First-principles data

silicon-I, antimony-bismuth pair (Sb_{Si}–Bi_{Si}), total magnetic moment 0 μB for q = +2 and 1 μB for q = +1 by HISS (remark: the pair isn't bound at some charges; such values missed their lab check) -> emission width at 0 K (electron capture at charge +2) 0.04 eV, emission width at 0 K (hole capture at charge +1) 0.06 eV